DFT results

According to r²SCAN molecular dynamics, the recoil ejection of WO from the surface of bare monoclinic WO3(001) (kick along the outward normal to the group WO as a whole, which has 5 W-O bonds to the surface and whose W lies 1.65 Å below the highest atom, 1.08 nm² cell at 0 K) (remark: not checked against measurements; may be off, as the trajectory didn't conserve energy well) has an outward kinetic energy left to the WO3 once it has escaped (estimated after a recoil of 13.67 eV) of 0.83 eV.